DFT results

F6K3Lu (Fm-3m) by r²SCAN => calculated density 3.49 g/cm³, energy above the convex hull of competing phases 84 meV/atom, cohesive energy (E_coh) 4.71 eV/atom
ordered Mg0.25Zn0.75O (Cm) by r²SCAN => B_0 143 GPa
B2TaV (Amm2) by r²SCAN => modulus of elasticity in shear 230 GPa, E 547 GPa
Li2Mn3O8Rb3 (P2) by r2SCAN+U => atomic volume 17.5 A^3/atom
B8MoNb2 (C2/m) by GGA-PBE => calculated density 5.85 g/cm³, cohesive energy (E_coh) 6.90 eV/atom, electronic DOS g(E_F) 0.04 per eV per atom
Rb2MgH4 (Pnma) by r²SCAN => calculated smallest direct gap 4.45 eV
TiVBe4 (P-3m1) by r²SCAN => net magnetization 0.00 μB/atom
PdBi2 (Pnnm), compare: structure by PBEsol against the same structure => relative energy ΔE_PBEsol referenced to the lower-energy structure reported for the trial 59 meV/atom
BaCu2O2 (I41/amd) by r2SCANh => calculated smallest direct gap 2.34 eV, calculated density 5.99 g/cm³, energy above the convex hull of competing phases -19 meV/atom
C2CaNNa (Cm) by r²SCAN => calculated density 2.46 g/cm³, cohesive energy (E_coh) 5.06 eV/atom
Sb2V3 (C2/m) by r²SCAN => site magnetic moment (max.) 1.60 μ_B, volume magnetization μ_0M 0.24 T, magnitude of the spin polarisation P at the Fermi energy 2 %, min(E_non-FM) − E_FM -46 meV per magnetic atom
Cs2F6NiPd (P4/mmm) by r2SCAN+U => calculated density 5.76 g/cm³, energy above the convex hull of competing phases 32 meV/atom
CoNaO6Ti2 (Cm), without spin polarization by r2SCAN+U => E_form -2.54 eV/atom
TaMnGe (Pnma) by r²SCAN => modulus of elasticity in shear 102 GPa, E 259 GPa
PdScZr (I4mm) by r²SCAN => E_form -0.49 eV/atom
HgRh (Pm-3m) by r²SCAN => calculated density 15.02 g/cm³, energy above the convex hull of competing phases 181 meV/atom, cohesive energy (E_coh) 2.81 eV/atom, electronic DOS g(E_F) 0.85 per eV per atom
AuRbSe2 (P2/m) by r2SCAN+rVV10 => B_0 23 GPa
Gd7Lu2N7O3 (R3m) by the learned potential PET-OMATPES, at its own relaxed structure and not DFT's => volume V after geometry optimisation with a machine-learned force field 14.67 A^3/atom, MLIP formation energy (MLIP-relaxed structures) -2.357 eV/atom, ΔE_MLIP vs. competing phases (all phases MLIP-relaxed) 33 meV/atom
AgRbS2 (P4/mbm) by r2SCAN+rVV10 => E_form -0.55 eV/atom
BrCdF (Pmmn) by G₀W₀@r2SCAN => smallest direct quasiparticle gap from G0W0 on top of r2SCAN 4.54 eV, r2SCAN-based G0W0 direct–fundamental gap difference 0.13 eV
KAlS2 (I-42d) by GGA-PBE => atomic volume 25.9 A^3/atom
As2LuPa (P4/nmm) by r²SCAN => E_form -1.43 eV/atom
TaCo2IrH (Pmma) by r²SCAN => net magnetization 0.19 μB/atom
Ga6Mn6Zr (Amm2) by r²SCAN => atomic volume 15.3 A^3/atom